## LiZnAs (lithium zinc arsenide) (space group F4̄3m), temperature: 300
Boltzmann equation in PET-MAD, on a structure that the potential relaxed and DFT didn't results
off-diagonal share of the lattice thermal conductivity at room temperature in an MLIP-based BTE calculation: 1.01 %
4ph share of the total scattering rate of heat-carrying phonons at room temperature (phonon BTE with an ML potential): 8.9 %
phonon MFP at 50% of cumulative κL at room temperature from the Boltzmann transport equation with an MLIP: 31.0 nm
aa component of the lattice thermal conductivity tensor at room temperature (phonon Boltzmann equation, ML interatomic potential): 6.55 W m⁻¹ K⁻¹
BTE-calculated LTC along the b axis at room temperature using a machine-learning force field (MLFF): 6.55 W m⁻¹ K⁻¹
c-axis phonon thermal conductivity κph at room temperature (Boltzmann transport equation, MLFF): 6.55 W m⁻¹ K⁻¹